| formula | symmetry | system | functional | average outward relaxation of the first-neighbor shell around the defect [Å] | largest host-atom relaxation distance [Å] |
|---|---|---|---|---|---|
| Sr2PtNi3Sb4 | No. 115 | v_Ni^0 center (4-fold site), 30-atom supercell | DFT (r2SCAN) | 0.134 | 0.185 |
| Cu9ZnGa2 | P4/mmm | neutral Zn-on-Cu antisite (site 1 of 4), 48-atom cell | DFT (r2SCAN) | 0.019 | 0.038 |
| MgLaSn | No. 194 | v_Mg^0 center, 36-atom supercell | DFT (r2SCAN) | 0.012 | 0.139 |
| ordered Hg0.6Zn0.4Se | No. 8 | v_Zn^0 center (site 1 of 2), 30-atom supercell | DFT (r2SCAN) | -0.108 | 0.244 |
| ordered InP0.6As0.2Sb0.2 | No. 8 | v_P^0 center (site 2 of 3), 30-atom supercell | DFT (r2SCAN) | -0.171 | 0.869 |
| Sc2FePt | No. 225 | Pt_Fe^0 center, 32-atom supercell | DFT (r2SCAN) | 0.041 | 0.041 |
| Ba3MgTaNbO9 | P3m1 | neutral Ba vacancy (site 3 of 3), 30-atom cell | DFT (r2SCAN) | 0.026 | 0.109 |
| ZrNi2Zn3 | No. 191 | v_Zr^0 center, 36-atom supercell | DFT (r2SCAN) | 0.015 | 0.080 |
| MgZr2Sn | No. 139 | Mg_Sn^0 center, 36-atom supercell | DFT (r2SCAN) | -0.011 | 0.041 |
| Ba4Ga3Ge | Pmm2 | neutral Ge-on-Ga antisite (site 2 of 3), 32-atom cell | DFT (r2SCAN) | -0.013 | 0.045 |
| Ba2La2ZnW2O12 | No. 148 | v_La^0 center, 38-atom supercell | DFT (r2SCAN) | 0.121 | 0.222 |
| YIrGe | No. 62 | v_Ge^0 center, 24-atom supercell | DFT (r2SCAN) | 0.185 | 0.241 |
| Au4AgZn2Al | No. 166 | v_Au^0 center (8-fold site), 32-atom supercell | DFT (r2SCAN) | -0.108 | 0.225 |
| TiV2MoN4 | No. 156 | Va_Mo^0 center, 32-atom supercell | DFT (r2SCAN) | 0.079 | 0.235 |
| VSnS4 | No. 14 | S_V^0 center, 24-atom supercell | DFT (PBEsol) | 0.145 | 0.978 |
| Hf2CrRh | No. 123 | v_Hf^0 center, 32-atom supercell | DFT (r2SCAN) | 0.008 | 0.104 |